DFT results

[HSE06] KPaAs2 (R-3m, no. 166): calculated least direct gap = 2.01 eV, calculated band gap with spin-orbit coupling = 1.88 eV, calculated least direct gap with spin-orbit coupling = 1.97 eV
[r²SCAN+rVV10] C4H18B10N2 (C2/c, no. 15): gap slope with pressure = -48.4 meV/GPa, calculated gap slope with log volume = 0.63 eV, calculated least direct gap slope with log volume = 0.55 eV, hydrostatic bulk modulus = 13.0 GPa
[r²SCAN] LaNiCuIn2 (P4/nmm): states at the Fermi level per eV per atom of its element (La 5d) = 1.04, states at the Fermi level per eV per atom of its element (La 4f) = 0.095, states at the Fermi level per eV per atom of its element (Ni 3d) = 0.63, states at the Fermi level per eV per atom of its element (Cu 3d) = 0.12, states at the Fermi level per eV per atom of its element (In 5s) = 0.051, states at the Fermi level per eV per atom of its element (In 5p) = 0.60
[r²SCAN] Ta3VCr7Al (P3m1): mean Bader basin volume (Ta) = 15.7 Å³, mean Bader basin volume (V) = 11.8 Å³, mean Bader basin volume (Cr) = 13.3 Å³, mean Bader basin volume (Al) = 10.7 Å³
[r²SCAN] TaWRh6 (P4/mmm, no. 123): electrons per atom (filled shells, Ta 5d) = 3.7, band centre from the Fermi level (filled shells, Ta 5d) = -3.58 eV, electrons per atom (filled shells, W 5d) = 4.7, band centre from the Fermi level (filled shells, W 5d) = -3.76 eV, electrons per atom (filled shells, Rh 4d) = 8.2, band centre from the Fermi level (filled shells, Rh 4d) = -3.33 eV
[r²SCAN] PtAgAu2 (P4/mmm, no. 123): volume = 16.8 Å³ per atom
[r²SCAN] Ti6TaRh5 (Immm, no. 71): volume = 15.0 Å³ per atom
[r²SCAN] La2PdPt3Sb4 (P-4m2, no. 115): unscreened plasma energy of free electrons = 3.74 eV, least unscreened plasma energy over polarisations = 2.71 eV, lowest plasmon = 14.28 eV, sunlight absorbed by an opaque piece = 46 %, daylight through a 10 nm film = 25 %, width of hyperbolic range = 0.00 eV
[r²SCAN] PtSe (P42/m, no. 84): energy above hull = 17 meV/atom, cohesive energy = 4.48 eV/atom, density = 11.46 g/cm³, formation energy with spin-orbit coupling = -0.341 eV/atom
[r²SCAN+rVV10] BaMnSe2 (P21/c, no. 14): energy above hull = 41 meV/atom, cohesive energy = 4.42 eV/atom, density = 5.03 g/cm³
[r²SCAN] Zn2In2Sn (P4/mbm, no. 127): states at Fermi level with spin-orbit coupling = 0.42 per eV per atom
[r²SCAN] YHfCu2 (P4/mmm, no. 123): field gradient Vzz (Y) = -6.54 ×10²¹ V/m², field gradient's asymmetry (Y) = 0.00, field gradient Vzz (Hf) = 15.7 ×10²¹ V/m², field gradient's asymmetry (Hf) = 0.00, quadrupole coupling size (Hf) = 1277 MHz, highest NQR line (Hf) = 274 MHz